First-principles data

Compound; Case; Theory; Remark; s-projected atomic spin population (PAW sphere) [electrons]; p-electron spin moment of the atom within its PAW sphere [electrons]; on-site d spin population (PAW sphere) [electrons]
a-InGaZnO₄; "Ga atom (neighbours O at 1.82, 1.84, 1.85 and 1.92 Å; nearest metal In at 3.03 Å; 2.58 Å from the defect) at interstitial H (charge 0; as H on metal; nearest metals Zn at 1.8 Å, Ga at 2.5 Å, Ga at 2.6 Å, Ga at 2.8 Å and Zn at 2.9 Å)"; HSE06 on r2SCAN geometries; "a learned potential made the glass; the structure isn't a minimum in HSE06; this form is never the stable one in HSE06"; -0.002; -0.004; 0.000